Computed values

La₃FeO₆ in Cmc2₁, at 600 K by r²SCAN+U => median phonon MFP for thermal transport 21 nm, median vg of heat-carrying phonons 2.6 km s⁻¹, thermal-conductivity-weighted median phonon lifetime 5.7 ps
BiGaRuO₆ in P4₂nm, at 300 K by r²SCAN => median phonon MFP for thermal transport 48 nm, median vg of heat-carrying phonons 3.0 km s⁻¹, thermal-conductivity-weighted median phonon lifetime 15 ps
Zn₂Si₂SbAs₃ in C2, at 300 K by r²SCAN => median phonon MFP for thermal transport 230 nm, median vg of heat-carrying phonons 2.7 km s⁻¹, thermal-conductivity-weighted median phonon lifetime 82 ps
NiCrF6 in R-3, at 300 K by r²SCAN+U => median phonon MFP for thermal transport 24 nm, median vg of heat-carrying phonons 3.2 km s⁻¹, thermal-conductivity-weighted median phonon lifetime 7.3 ps
α-BaAlF₅, at 300 K by r²SCAN => median phonon MFP for thermal transport 12 nm, median vg of heat-carrying phonons 2.2 km s⁻¹, thermal-conductivity-weighted median phonon lifetime 4.4 ps
SrTi(BO₃)₂ in R3̄, at 300 K by r²SCAN => median phonon MFP for thermal transport 19 nm, median vg of heat-carrying phonons 3.2 km s⁻¹, thermal-conductivity-weighted median phonon lifetime 6.2 ps
Ca₂HfSnN₄ in P2/m, at 600 K by r²SCAN => median phonon MFP for thermal transport 7.3 nm, median vg of heat-carrying phonons 3.4 km s⁻¹, thermal-conductivity-weighted median phonon lifetime 2.4 ps
FeCrO₃ in R3̄, at 300 K by r²SCAN+U => median phonon MFP for thermal transport 67 nm, median vg of heat-carrying phonons 4.3 km s⁻¹, thermal-conductivity-weighted median phonon lifetime 14 ps
CuScS2 in C2/m, at 300 K by r²SCAN => median phonon MFP for thermal transport 47 nm, median vg of heat-carrying phonons 2.8 km s⁻¹, thermal-conductivity-weighted median phonon lifetime 13 ps
Y₆SeO₁₂ in R3̄, at 300 K by r²SCAN => median phonon MFP for thermal transport 43 nm, median vg of heat-carrying phonons 3.5 km s⁻¹, thermal-conductivity-weighted median phonon lifetime 12 ps
half-Heusler YPdSb, at 300 K by r²SCAN => median phonon MFP for thermal transport 28 nm, median vg of heat-carrying phonons 2.2 km s⁻¹, thermal-conductivity-weighted median phonon lifetime 11 ps
double perovskite Sr₂GdSbO₆, at 300 K by r²SCAN => median phonon MFP for thermal transport 29 nm, median vg of heat-carrying phonons 2.9 km s⁻¹, thermal-conductivity-weighted median phonon lifetime 8.3 ps